{"compound": "trigonal NbTaTiC₃", "space_group": "P3̄m1, No. 164", "method": "DFT-PBEsol", "lowest optical phonon at the zone centre (negative if imaginary) [cm⁻¹]": 81.73, "resistivity from phonons at 300 K (in the basal plane) [μΩ cm]": 19.46, "resistivity from phonons at 300 K (along c) [μΩ cm]": 20.84, "electron-phonon coupling constant λ": 0.581, "electrons' mean free path at 300 K [nm]": 5.265}
{"compound": "monoclinic PtSrAs₂O₈", "space_group": "C2/m, No. 12", "method": "DFT-r2SCAN", "lowest optical phonon at the zone centre (negative if imaginary) [cm⁻¹]": 32.96, "mean electronic relative permittivity": 3.832, "long-wavelength refractive index (mean over directions)": 1.958}
{"compound": "hcp Co", "space_group": "P63/mmc", "method": "DFT-r2SCAN", "lowest optical phonon at the zone centre (negative if imaginary) [cm⁻¹]": -280.9}
{"compound": "trigonal RhBaSbO₆", "space_group": "P312, No. 149", "method": "SevenNet-0+D3(BJ) (machine-learned potential)", "lowest optical phonon at the zone centre (negative if imaginary) [cm⁻¹]": 89.39}
{"compound": "tetragonal Ga₄AsPSb₂", "space_group": "I4̄, No. 82", "system": "+0.5% uniaxial strain parallel to [100]", "method": "DFT-r2SCAN", "lowest optical phonon at the zone centre (negative if imaginary) [cm⁻¹]": 71.80}
{"compound": "tetragonal SnAg₄Sb", "space_group": "P4/mmm, No. 123", "system": "ε_biax = +1.5% in the (110) plane", "method": "DFT-HSE06", "remark": "doubtful: the k-mesh, or the interpolation on it, may be too coarse", "lowest optical phonon at the zone centre (negative if imaginary) [cm⁻¹]": 40.26}
{"compound": "cubic yttrium hexaboride", "space_group": "Pm3̄m, No. 221", "method": "DFT-HSE06", "lowest optical phonon at the zone centre (negative if imaginary) [cm⁻¹]": 122.3}
{"compound": "hexagonal Sc₂PBi", "space_group": "P6₃/mmc, No. 194", "system": "P = 1.5 GPa", "method": "DFT-HSE06", "lowest optical phonon at the zone centre (negative if imaginary) [cm⁻¹]": 61.55}
{"compound": "tetragonal TaNO", "space_group": "I4₁md, No. 109", "system": "ε_biax = -4.5% in the (001) plane", "method": "PET-MAD-S 1.6+D3(BJ) (machine-learned potential)", "lowest optical phonon at the zone centre (negative if imaginary) [cm⁻¹]": -63.60}
{"compound": "cubic Li₃Au", "space_group": "Pm3̄m, No. 221", "method": "MACE-MPA-0 (machine-learned potential)", "lowest optical phonon at the zone centre (negative if imaginary) [cm⁻¹]": 169.3}
{"compound": "Ba2As", "space_group": "I4/mmm", "system": "+3% biaxial strain in the (100) plane", "method": "DFT-r2SCAN", "lowest optical phonon at the zone centre (negative if imaginary) [cm⁻¹]": -38.14}
{"compound": "C49 zirconium disilicide", "system": "ε_biax = -3% in the (001) plane", "method": "HISS", "lowest optical phonon at the zone centre (negative if imaginary) [cm⁻¹]": 163.8}
{"compound": "hexagonal CaCsCO₃F", "space_group": "P6̄m2, No. 187", "method": "DFT-PBEsol", "lowest optical phonon at the zone centre (negative if imaginary) [cm⁻¹]": -105.8, "mean electronic relative permittivity": 2.703, "long-wavelength refractive index (mean over directions)": 1.644, "birefringence (extraordinary less ordinary index)": -0.119}
{"compound": "Y2NiAg", "space_group": "Amm2", "system": "+6.75% shear strain between [001] and [100]", "method": "DFT-PBEsol", "lowest optical phonon at the zone centre (negative if imaginary) [cm⁻¹]": 93.69}
{"compound": "orthorhombic Sn₂Pb₂SSe₃", "space_group": "Pmm2, No. 25", "method": "WC", "lowest optical phonon at the zone centre (negative if imaginary) [cm⁻¹]": -68.62}
{"compound": "tetragonal magnesium tin nitride", "space_group": "I4₁/amd, No. 141", "method": "SG4", "lowest optical phonon at the zone centre (negative if imaginary) [cm⁻¹]": 157.2}
{"compound": "hexagonal diamond tin", "space_group": "P6₃/mmc, No. 194", "system": "ε_biax = -1.5% in the (0001) plane", "method": "GFN1-xTB (tight binding)", "lowest optical phonon at the zone centre (negative if imaginary) [cm⁻¹]": 21.43}
{"compound": "zinc aluminate spinel", "system": "ε_biax = -3% in the (110) plane", "lab value": "unstrained ZnAl2O4 (spinel, Fd-3m): refractive index 1.805 (at 589 nm, artificial)", "method": "DFT-PBEsol", "lowest optical phonon at the zone centre (negative if imaginary) [cm⁻¹]": 189.3, "mean electronic relative permittivity": 3.450, "long-wavelength refractive index (mean over directions)": 1.857}
{"compound": "hexagonal dimanganese nitride", "space_group": "P6₃/mmc, No. 194", "system": "biaxially strained by +3.6% in the (0001) plane, cell otherwise fixed", "method": "DFT-PBEsol", "lowest optical phonon at the zone centre (negative if imaginary) [cm⁻¹]": 157.4}
{"compound": "Hg2SnSiAs4", "space_group": "I-4", "method": "PET-MAD-S 1.6 (machine-learned potential)", "lowest optical phonon at the zone centre (negative if imaginary) [cm⁻¹]": 32.36}
{"compound": "monoclinic TeCl₃", "space_group": "Cm, No. 8", "method": "MACE-MPA-0+D3(BJ) (machine-learned potential)", "lowest optical phonon at the zone centre (negative if imaginary) [cm⁻¹]": -30.26}
{"compound": "NaCoF6", "space_group": "R-3", "method": "DFT-PBEsol", "lowest optical phonon at the zone centre (negative if imaginary) [cm⁻¹]": 70.30}
{"compound": "RbCoF6", "space_group": "R-3m", "system": "on the lattice of RbIrF6", "method": "PET-OMat-S (machine-learned potential)", "lowest optical phonon at the zone centre (negative if imaginary) [cm⁻¹]": -337.5}
{"compound": "beta-MnNi", "system": "+1.5% uniaxial strain parallel to [111]", "method": "MACE-MPA-0 (machine-learned potential)", "lowest optical phonon at the zone centre (negative if imaginary) [cm⁻¹]": 208.4}
{"compound": "trigonal Sn₃Pb₃S₄Se₂", "space_group": "P3m1, No. 156", "method": "DFT-PBEsol", "lowest optical phonon at the zone centre (negative if imaginary) [cm⁻¹]": 30.51}
{"compound": "Ca4Zn2SbAsBi2", "space_group": "Cm", "method": "DFT-r2SCAN", "lowest optical phonon at the zone centre (negative if imaginary) [cm⁻¹]": 50.01}
{"compound": "rhombohedral ordered Sn₀.₂₅Ge₀.₇₅", "space_group": "R3̄m, No. 166", "system": "+3% uniaxial strain parallel to [112̄0]", "method": "DFT-PBEsol", "lowest optical phonon at the zone centre (negative if imaginary) [cm⁻¹]": 36.08}
{"compound": "rhombohedral copper indium telluride", "space_group": "R3m, No. 160", "method": "DFT-r2SCAN", "lowest optical phonon at the zone centre (negative if imaginary) [cm⁻¹]": 33.24}
{"compound": "YAl2", "space_group": "P6/mmm", "system": "+2% biaxial strain in the (0001) plane, other dimensions held", "method": "MACE-MPA-0 (machine-learned potential)", "lowest optical phonon at the zone centre (negative if imaginary) [cm⁻¹]": 144.2}
{"compound": "tetragonal PdNiZr₄", "space_group": "P4/mmm, No. 123", "method": "DFT-r2SCAN", "lowest optical phonon at the zone centre (negative if imaginary) [cm⁻¹]": 66.02}
{"compound": "tetragonal Mg₂CaH₆", "space_group": "P4/mmm, No. 123", "system": "ε_biax = +2.4% in the (110) plane", "method": "r2SCAN+D3(BJ)-ATM", "lowest optical phonon at the zone centre (negative if imaginary) [cm⁻¹]": 124.2, "mean electronic relative permittivity": 3.529, "long-wavelength refractive index (mean over directions)": 1.879}
{"compound": "In3AlP2N2", "space_group": "Pmm2", "method": "DFT-r2SCAN", "lowest optical phonon at the zone centre (negative if imaginary) [cm⁻¹]": 54.87}